DFT results

Q: What does GGA-PBEsol give for rhombohedral SrMgSe₂ (R-3m, No. 166) (+1.5% (0001) biaxial strain)?
A: The strain energy Es is 3.212 meV per atom and the direction-averaged in-plane stress σip (positive for tension) is 1.399 GPa.

Task: estimate the GGA-PBEsol result for Mg4TeSe3 (Pm-3m) (-2% biaxial strain in the (111) plane).
Answer: strain energy Es 7.186 meV per atom and direction-averaged in-plane stress σip (positive for tension) -2.688 GPa

Task: estimate the optPBE-vdW result for MgCd3SeTe3 (Pmm2) (+1% uniaxial strain along [010]).
Answer: strain energy Es 0.358 meV per atom and uniaxial stress (+ tensile, − compressive) 0.366 GPa

Q: What does GFN1-xTB (tight binding) give for orthorhombic GaAl₃PAs₃ (Amm2, No. 38) ((001) biaxial strain, ε∥ = +3%, ε⊥ = 0)?
A: The strain energy Es is 16.48 meV per atom and the direction-averaged in-plane stress σip (positive for tension) is 3.602 GPa.

Task: estimate the GFN1-xTB (tight binding) result for rock-salt TiN (Fm-3m) (-1% biaxial strain in the (111) plane).
Answer: strain energy Es 1.932 meV per atom and direction-averaged in-plane stress σip (positive for tension) -4.001 GPa

Q: What does r²SCAN give for tetragonal Li₂PbGeS₄ (I-42m, No. 121) (uniaxial strain ε = +1.2% along [001])?
A: The strain energy Es is 0.269 meV per atom and the uniaxial stress (+ tensile, − compressive) is 0.338 GPa.

Task: estimate the MACE-MPA-0 (machine-learned potential) result for MgGa2HfO6 (R3) (+2.4% uniaxial strain along [11-20], other dimensions held).
Answer: strain energy Es 5.348 meV per atom and uniaxial stress (+ tensile, − compressive) 6.438 GPa

Task: estimate the r2SCAN+SOC result for Pb2Sn2SSe3 (Pmm2) (+0.75% uniaxial strain along [010]).
Answer: strain energy Es 0.556 meV per atom and uniaxial stress (+ tensile, − compressive) 0.851 GPa

Q: What does GGA-PBEsol give for rhombohedral SrPdH₆ (R-3m, No. 166) (uniaxial strain ε = -2.25% along [0001])?
A: The strain energy Es is 0.845 meV per atom and the uniaxial stress (+ tensile, − compressive) is -1.227 GPa.

Task: estimate the r²SCAN result for MgZn4SSe4 (I-4m2) (-2% uniaxial strain along [001]).
Answer: strain energy Es 1.341 meV per atom and uniaxial stress (+ tensile, − compressive) -0.919 GPa

Task: estimate the LDA result for cubic Al₄N₃P (P-43m, No. 215) (+0.75% (001) biaxial strain).
Answer: strain energy Es 0.855 meV per atom and direction-averaged in-plane stress σip (positive for tension) 1.594 GPa

Task: estimate the SCAN+rVV10 result for monoclinic BaAl₂O₄ (C2, No. 5) (uniaxial strain ε = -2.4% along [001]) (remark: doubtful).
Answer: strain energy Es 5.542 meV per atom and uniaxial stress (+ tensile, − compressive) -4.631 GPa

Q: What does PET-OMat-S (machine-learned potential) give for orthorhombic Zr₂Co₂Ag (Immm, No. 71) (+0.75% (001) biaxial strain)?
A: The strain energy Es is 1.115 meV per atom and the direction-averaged in-plane stress σip (positive for tension) is 1.421 GPa.

Task: estimate the r2SCAN-L result for trigonal MgCdZnO₃ (P3m1, No. 156) (uniaxial strain ε = -1.5% along [1-100]).
Answer: strain energy Es 1.047 meV per atom and uniaxial stress (+ tensile, − compressive) -1.327 GPa

Q: What does GGA-PBEsol give for cubic Ga₃AlN₄ (P-43m, No. 215) ((001) biaxial strain, ε∥ = +2.4%, ε⊥ = 0)?
A: The strain energy Es is 15.83 meV per atom and the direction-averaged in-plane stress σip (positive for tension) is 9.204 GPa.

Q: What does HSE06+D3(BJ) give for Ta6Te3S (Amm2) (-3% uniaxial strain along [010]) (remark: doubtful)?
A: The strain energy Es is 14.72 meV per atom.

Task: estimate the HISS result for monoclinic SnSi₄Ge₂C (Cm, No. 8) (-4.5% (001) biaxial strain) (remark: doubtful).
Answer: strain energy Es 41.81 meV per atom

Task: estimate the LDA result for tetragonal Cs₂SnCl₂I₂ (I4/mmm, No. 139) (+0.8% (100) biaxial strain).
Answer: strain energy Es 0.678 meV per atom and direction-averaged in-plane stress σip (positive for tension) 0.344 GPa

Task: estimate the r²SCAN result for BaWF6 (Fm-3m) (-2% uniaxial strain along [001]).
Answer: strain energy Es 3.525 meV per atom and uniaxial stress (+ tensile, − compressive) -2.618 GPa

Task: estimate the GGA-PBEsol result for zinc-blende BeO (+3% (001) biaxial strain).
Answer: strain energy Es 12.44 meV per atom and direction-averaged in-plane stress σip (positive for tension) 9.519 GPa

Q: What does GGA-PBEsol give for tetragonal HfZr₂TiO₈ (P-42m, No. 111) (-1% (100) biaxial strain)?
A: The strain energy Es is 3.005 meV per atom and the direction-averaged in-plane stress σip (positive for tension) is -4.566 GPa.

Q: What does HSE give for rhombohedral perovskite LaCuO₃ (-0.5% (10-10) biaxial strain)?
A: The strain energy Es is -35.41 meV per atom and the direction-averaged in-plane stress σip (positive for tension) is -4.030 GPa.

Task: estimate the r²SCAN result for In2NP (P3m1) (+0.75% biaxial strain in the (0001) plane).
Answer: strain energy Es 1.116 meV per atom and direction-averaged in-plane stress σip (positive for tension) 1.122 GPa

Task: estimate the SevenNet-l3i5 (machine-learned potential) result for anti-CdI2-type Ti2O (P-3m1) (+2% uniaxial strain along [1-100]).
Answer: strain energy Es 4.074 meV per atom and uniaxial stress (+ tensile, − compressive) 5.324 GPa

Q: What does r²SCAN give for rhombohedral YAlO₃ (R-3c, No. 167) (-1.2% (0001) biaxial strain)?
A: The strain energy Es is 5.120 meV per atom and the direction-averaged in-plane stress σip (positive for tension) is -6.515 GPa.

Q: What does GGA-PBEsol give for CaV2O6 (C2/m) (-0.5% uniaxial strain along [001])?
A: The strain energy Es is 0.020 meV per atom and the uniaxial stress (+ tensile, − compressive) is -0.245 GPa.

Task: estimate the MACE-MPA-0 (machine-learned potential) result for trigonal TiTaGaC (P-3m1, No. 164) ((0001) biaxial strain, ε∥ = +3%, ε⊥ = 0).
Answer: strain energy Es 29.41 meV per atom and direction-averaged in-plane stress σip (positive for tension) 10.40 GPa

Q: What does GGA-PBEsol give for Al3BN4 (P-43m) (+0.5% biaxial strain in the (110) plane)?
A: The strain energy Es is 0.741 meV per atom and the direction-averaged in-plane stress σip (positive for tension) is 2.560 GPa.

Q: What does r2SCAN+D3(BJ) give for orthorhombic Mg₃CdO₄ (Pmmm, No. 47) (uniaxial strain ε = -0.75% along [100])?
A: The strain energy Es is 0.494 meV per atom and the uniaxial stress (+ tensile, − compressive) is -2.071 GPa.

Task: estimate the GFN1-xTB (tight binding) result for RuO2 (P42/mnm) (+1% biaxial strain in the (110) plane).
Answer: strain energy Es 2.134 meV per atom and direction-averaged in-plane stress σip (positive for tension) 3.178 GPa

Task: estimate the PET-OMAD-S+D3(BJ) (machine-learned potential) result for monoclinic Ga₂Se₂S (Cm, No. 8) (-3% (100) biaxial strain).
Answer: strain energy Es 18.21 meV per atom and direction-averaged in-plane stress σip (positive for tension) -4.779 GPa

Q: What does r²SCAN give for SnTaNbO6 (Cm) (-1% biaxial strain in the (001) plane)?
A: The strain energy Es is 1.642 meV per atom and the direction-averaged in-plane stress σip (positive for tension) is -1.736 GPa.